ZrBaO$_3$ (P4/mmm, tetragonal), neutral vacancy on the barium sublattice (V$_{Ba}$), (001) biaxial strain ε = +1.5%, 30-atom cell, relative to the pure elements by DFT-PBE → formation energy 8.31 eV
ZnSiPAs (R3m), In substituting for Zn, 1 in 7 by rev-vdW-DF2 → lattice constant a 3.931 Å, lattice constant c 19.01 Å, mean distance from the doped site to its 4 nearest neighbours 2.561 Å, change in volume per atom 2.588 %
Zr$_2$PbBaO$_6$ (Pmm2, orthorhombic) by DFT-PBEsol → volume 14.6 Å³ per atom
Co3Ag (I4/mmm), (100) surface, 3.7 Å film by PW91 (remark: doubtful: it includes the strain energy of another functional's geometry) → surface energy 1.65 J/m²